First-principles data

We ran EAM (force field) on WMoAl10 [P312] (+1% uniaxial strain along [11-20]) and found that its energy relative to the unstrained cell is 0.338 meV/atom and its uniaxial stress, positive in tension is 0.624 GPa. When tungstic oxide (WO₃) [Cmcm, no. 63] (-3% [100] uniaxial strain) is calculated with GGA-PBE, the energy relative to the unstrained cell is 6.075 meV/atom and the uniaxial stress, positive in tension is -4.550 GPa. When MoWS₃Se [Cm, no. 8] ((100)-plane biaxial strain: +3%) is calculated with PET-OMat-S+D3(BJ) (machine-learned potential), the energy relative to the unstrained cell is 24.86 meV/atom and the mean in-plane stress, positive in tension is 7.059 GPa. When SiSn [Pmma] (-3.6% biaxial strain in the (100) plane) is calculated with GFN1-xTB (tight binding), the energy relative to the unstrained cell is 25.39 meV/atom and the mean in-plane stress, positive in tension is -4.034 GPa.